First-principles data

Ti2VIr2CuAl2 (space group No. 115) / DFT (r2SCAN) / V quadrupolar coupling constant C_Q (absolute value) 0.145 MHz / highest NQR transition frequency for V 0.031 MHz / V_zz at the Al nucleus -0.86 ×10²¹ V/m² / η_Q(Al) 0.79 / Al quadrupolar coupling constant C_Q (absolute value) 3.07 MHz / highest NQR transition frequency for Al 0.840 MHz
C10H8ClMnN3O2 (space group No. 2) / r2SCAN+rVV10 / Cl quadrupolar coupling constant C_Q (absolute value) 9.77 MHz / highest NQR transition frequency for Cl 4.93 MHz
Ho2Ni2In (space group No. 127) / DFT (r2SCAN) / In quadrupolar coupling constant C_Q (absolute value) 177 MHz / highest NQR transition frequency for In 29.6 MHz
TiTaInC (space group No. 187) / DFT (r2SCAN) / Ta quadrupolar coupling constant C_Q (absolute value) 987 MHz / highest NQR transition frequency for Ta 211 MHz / V_zz at the C nucleus 0.18 ×10²¹ V/m² / η_Q(C) 0.00
Ba4Pd2Pt (space group No. 122) / DFT (r2SCAN) / Pd quadrupolar coupling constant C_Q (absolute value) 71.5 MHz / highest NQR transition frequency for Pd 21.4 MHz
MnCoPt6 (space group No. 123) / DFT (r2SCAN) / Co quadrupolar coupling constant C_Q (absolute value) 27.6 MHz / highest NQR transition frequency for Co 5.90 MHz
ZrTiCoPd (space group P4mm) / DFT (r2SCAN) / Ti quadrupolar coupling constant C_Q (absolute value) 9.91 MHz / highest NQR transition frequency for Ti 2.12 MHz / V_zz at the Co nucleus -2.85 ×10²¹ V/m² / η_Q(Co) 0.00 / Co quadrupolar coupling constant C_Q (absolute value) 28.9 MHz / highest NQR transition frequency for Co 6.20 MHz
Cs2(O2)Br (space group No. 12) / r2SCAN+rVV10 / Br quadrupolar coupling constant C_Q (absolute value) 3.89 MHz / highest NQR transition frequency for Br 1.97 MHz / V_zz at the O nucleus -24.5 ×10²¹ V/m² / η_Q(O) 0.86 / O quadrupolar coupling constant C_Q (absolute value) 15.2 MHz / highest NQR transition frequency for O 4.11 MHz